Computed values

PBEsol predicts that the band of the antisymmetric Si-H stretch of SiH3 bonded to Si (mixed with the antisymmetric Si-H stretch of SiH3 bonded to C; one mode per cell) at the reacting site after the step Si2H6(g) → SiH3* + SiH3* (at the two atoms of one dimer (bare Si and bare C)) on Si(001)-(2×1) surface terminated with hydrogen except at the reaction site (simulation cell of 2.4 nm²) (remark: the product may have lower forms) has an average length of the stretching bonds of 1.499 Å.

r2SCAN with HSE06 band edges predicts that a Pd dopant on a Ti site in rhombohedral barium titanate (under the most favourable growth conditions for the dopant, Δμ_Pd = -0.08 eV and Δμ_Ti = -8.65 eV relative to the elemental phases) (remark: a lower state may be missing; not checked against measurements) has a formation energy E_f of the defect with charge -3 for a Fermi level at the top of the valence band of 8.20 eV.